At the r2SCAN+rVV10 on r2SCAN geometries level, an Rh atom inserted into amorphous In2O3 (average of the lowest-energy sites of the cells) (remark: not checked against measurements; a learned potential made the glass; charge or spin leaves the guest in some cells; a charge between them is left out, as it didn't stay on the guest; inside a band) shows a trap level E_t − E_v (3+/-) of 1.40 eV. According to ωB97X-D3(BJ), the oxidative addition (OA) saddle point of the gas-phase reaction Mo(CH2CHCHCH2)2 + NH3 → MoH(CH2CHCHCH2)2(NH2) (along the singlet reaction coordinate) has an imaginary frequency ν‡ (absolute value) of 1283 cm^-1 and a Hirshfeld charge of the first reactant fragment of 0.03 e. At the GGA-PBEsol level, interphase-boundary diffusion of Ti along coincidence-matched Ir(111)/O-terminated α-quartz SiO2(0001) (13:4 coincidence cell, rotation angle 13.9°, SiO2 strained by -0.4% and -0.4%) (remark: the same calculation in r2SCAN missed its lab check; an idealized interface) shows an energy of the segregated solute minus that at its most stable site in bulk Ir of -2.51 eV. At the HSE06 ΔSCF on r2SCAN+rVV10 geometries level, a C atom (bonded to 2 H, O and C; one of 4 alike) of intact adsorbed Si(OEt)4 on hydroxylated monoclinic ZrO2(-111), with 4.5 bridging OH per nm² (coverage 0.75 per nm²) (remark: not checked against measurements; a bond of the surface opens) shows a C 1s XPS binding-energy shift from gaseous TEOS C bonded to 2 H, O and C of -0.56 eV. At the r2SCAN+rVV10 level, a single Ag adatom on Cu(100) under 1.5% of biaxial compression shows a d(ad–Cu), shortest, most stable site of 2.58 angstrom, a z_ad − z_top(clean) at the lowest-energy site of 1.90 angstrom, a Bader charge at the lowest-energy site of -0.05 e and an abs(μ_spin) on the adatom (Hirshfeld, lowest site) of 0.00 Bohr magnetons. At the LAK on r2SCAN geometries level, an O atom (bonded to 1 In and 3 Zn at 1.95 to 2.29 Å) in amorphous In-Ga-Zn-O (In:Ga:Zn = 1:1:4) (no defects, quench #5) (remark: such values missed their lab check; a learned potential made the glass) shows a C_Q (e²qQ/h) of ¹⁷O of -2.62 MHz. At the HSE level, substitutional Si on the Sn site in a freestanding puckered SnSe monolayer (remark: such sites, shapes and spins missed their lab check) shows a net spin polarization N_↑ − N_↓ in the 0 charge state of 0.0 Bohr magnetons, a Si–Se bond length to the nearest neighbor (q = 0) of 2.41 angstrom and an atomic charge of Si by Bader partitioning, total charge 0 of 0.96 e. According to PBEsol at r2SCAN's lattice, the hydrogen-magnesium pair (H_{i}–Mg_{Al}) in rhombohedral lanthanum aluminate (charge 0, C1 symmetry, local vibrational mode: the 3rd highest of 4, a bend or wag of H across its bond to O) (remark: may depend on the cell's size and k-points) has a ν_harm of 1162 cm^-1. According to r2SCAN+rVV10//rev-vdW-DF2, the reaction TiF4* + SiCl3* → TiF3* + SiCl3F* on Si/Ti-terminated Ti5Si3(0001) (remark: the same calculation in rev-vdW-DF2 missed its lab check; run without spin, with rev-vdW-DF2's change with spin added; the program warned about an electronic state; the barrier may be too low, as DFT didn't follow the whole path; a much lower path may exist) has an E_a relative to separately adsorbed reactants of 1.62 eV. At the rev-vdW-DF2 level, RhCl3(ads) on Rh(100) (remark: a pose with a barely broken bond is lower; some starts fell apart, so it may be short-lived) shows a shortest Rh(adsorbate)–Rh(surface) bond length of 2.46 angstrom, a smallest bond length between Cl of the adsorbate and Rh of the surface of 2.42 angstrom and a maximum Rh-Cl bond length within the adsorbate of 2.36 angstrom. According to r2SCAN ΔSCF on HSE06 geometries, a Si atom (bonded to 1 H at 1.48 Å, 2 O at 1.62 to 1.63 Å and 1 Si at 2.38 Å; bonded to the added H; 0.2 Å into the amorphous SiO2 from the Si/SiO2 interface at the channel's upper face) at interstitial H (charge 0; spin moment 1 μB; 1.3 Å into the amorphous SiO2 from the Si/SiO2 interface at the channel's upper face) in a stack of ZrO2/SiO2 on Si(001) (remark: atoms' shifts narrowly missed their lab check; one small model of the interface; the mean of any spin-split line; the frozen core made Si's shifts 12% too large in test molecules; includes this model's interface dipole) has a BE(Si 2p) − mean BE(Si 2p inside defect-free Si) of 2.00 eV. At the r²SCAN level, an O atom (neighbours Zn at 1.96 Å (which has 3 O), In at 2.12 Å (5 O), In at 2.25 Å (5 O), In at 2.26 Å (6 O); 2.36 Å from the defect) at an O vacancy holding one H (charge 0; as H on metal; the missing O was bonded to 1 In, 1 Ga and 2 Zn; nearest metals Zn at 1.9 Å, Ga at 1.9 Å, Zn at 2.4 Å, In at 2.4 Å and Ga at 2.6 Å) in amorphous In-Ga-Zn-O (In:Ga:Zn = 3:2:1) (remark: a learned potential made the glass; this form is never the stable one in HSE06) shows a l = 0 component of the spin population in the atom's PAW augmentation sphere of 0.004 electrons and a n_p↑ − n_p↓ within the atomic PAW sphere of 0.053 electrons. At the r²SCAN level, osmium diffusion by exchange with a vacancy in RhAl (rhodium aluminide) (Pm-3m) (Os_Al + V_Al start, lowest-energy pair with Os on the Rh site, rich limits from the elemental phases or spontaneous vacancy formation, competing phases ignored) (remark: this method missed its lab check; an upper bound; diffusion in real samples may be far faster) shows an E_a for diffusion, equilibrium c_v, Rh-rich of 1.92 eV and an E_a for diffusion, equilibrium c_v, Al-rich of 3.71 eV. At the HSE06 ΔSCF on r2SCAN+rVV10 geometries level, a C atom (bonded to 3 H and O) of intact adsorbed MeOH on AlN(0001) with 75% F coverage relative to the top-layer Al sites (1.00 nm⁻² coverage) (remark: not checked against measurements; the slab has an unscreened polarization field; a bond of the surface opens) shows a C 1s binding energy shift relative to C bonded to 3 H and O in gas-phase methanol of 0.26 eV. According to r2SCAN-D4/SMD//B3LYP-D4, Si–N bond scission by N(CH3)4⁺/OH⁻ in water for the Si(OH)3-NHSi(OH)3 cluster model of silicon nitride (with 3 extra water molecules treated explicitly, 1 mol L⁻¹ preassembled etchant, via an associative pathway) (remark: this method missed its lab check) has a Gibbs free energy change from the separated reactants to the product complex at 25 °C of -78.2 kJ mol⁻¹. At the PBEsol ΔSCF on r2SCAN+rVV10 geometries level, a surface F atom (bonded to Si, and to Hf of the adsorbate; level with the adsorbate-free surface's top heavy atom) beside intact adsorbed HfCl4 on β-Si3N4(0001) with 6.0 F and 6.0 NH per nm² (0.67 nm⁻² coverage) (remark: its lab check passed, but had no case like this) shows a F 1s core-level binding energy (CLBE, from the surface's pre-adsorption vacuum level, aligned to one measured peak) of 692.35 eV. According to PBEsol on HSE06 geometries, Cd on Ge's site in rutile GeO2 (P42/mnm) (charge 0, spin 1, about D2h symmetry, nucleus: Cd with 6 O at 2.04 to 2.06 Å, part of the defect and with the most spin) (remark: not a gapped ground state in this method) has a net unpaired spin inside the atomic Voronoi polyhedron of 0.291 electrons. According to r²SCAN, InAs (F-43m) (in shear on (001) along [110], other stresses relaxed) has a ρv² of the slowest elastic wave under 28% shear strain of 4.7 GPa. According to binary-encounter-Bethe (BEB) theory on G0W0 levels//ωB97X-D3(BJ), gaseous MeCN (name: acetonitrile) (remark: not checked against measurements) has a ⟨σ_ion v⟩ for Maxwellian electrons at kT_e = 2 eV of 5.4e-17 m³/s, a ⟨σ_ion v⟩ for Maxwellian electrons at kT_e = 3 eV of 6.5e-16 m³/s, a ⟨σ_ion v⟩ for Maxwellian electrons at kT_e = 5 eV of 5.6e-15 m³/s and a ⟨σ_ion v⟩ for Maxwellian electrons at kT_e = 10 eV of 3.6e-14 m³/s. According to HSE06-D3(BJ)//r2SCAN+rVV10, the reaction Zr* + 4 F* + 2 Hdmae(g) → ZrF2(dmae)2(g) + 2 HF(g) (dmae = 2-dimethylaminoethoxide) at the added Zr atom (originally bonded to 6 F) on β-ZrF4(100) slab with one ZrF4 unit added (periodic surface cell, 1.54 nm² in area) (remark: r2SCAN+rVV10 missed its lab check on which materials etch) has an energy of the overall reaction per atom removed of 1.43 eV. According to r2SCAN with semicore states, an O atom (bonded to 4 Zn at 1.93 to 2.05 Å) in gallium zinc oxide (amorphous, 1 Ga per 5 Zn) (no defects, quench #5) (remark: such values missed their lab check; a learned potential made the glass) has a C_Q (e²qQ/h) of ¹⁷O of 2.78 MHz. At the r2SCAN on HSE06 geometries level, manganese substituting for magnesium (MnMg) in rock salt magnesium oxide (charge +1, spin 2, about D4h symmetry, nucleus: O with 5 Mg at 2.08 to 2.10 Å and 1 Mn at 2.16 Å, 2.16 Å from the atom with the most spin, mean of 2 alike) shows a ¹⁷O C_Q of -0.60 MHz and a net unpaired spin inside the atomic Voronoi polyhedron of 0.090 electrons. At the harmonic transition-state theory on RPBE//rev-vdW-DF2 level, SiH2I2(ads) → SiHI2(ads) + H(ads) on WSi2(112) (tetragonal, Si termination, Br precoverage 6.4 nm⁻²) (slab area 1.24 × 10⁻¹⁴ cm² per cell) (remark: the layer has a lower arrangement that the search missed; the surface itself rearranges; the layer rearranges into a higher form than its reference, and a lower one may exist) shows a log10 of the reactive sticking coefficient at 300 °C, neglecting site blocking by the layer of -31.4. According to HSE06 on r2SCAN+rVV10 geometries, polar orthorhombic (Pca21) Hf0.5Zr0.5O2 with Er on 6.25% of the cation sites and compensating vacancies on 1.56% of the O sites ((111)-oriented film at +2% biaxial strain, single Hf15Zr15Er2O63 special quasirandom structure, lowest unconstrained polarization-switching path found for 32 formula units) (remark: not checked against measurements) has a ferroelectric switching barrier of 20.3 meV per formula unit.